Computed values

According to DD-RSH-CAM, the point defect Be_Si in low quartz (SiO₂) (remark: this charge state isn't settled) has a distance from the Be atom to its nearest neighbour, O (charge 0) of 1.49 Å, a displacement of the Be atom from the lattice site (charge 0) of 0.14 Å, a distance from the Be atom to its nearest neighbour, O (charge -1) of 1.53 Å, a displacement of the Be atom from the lattice site (charge -1) of 0.31 Å, a distance from the Be atom to its nearest neighbour, O (charge -2) of 1.59 Å and a displacement of the Be atom from the lattice site (charge -2) of 0.07 Å.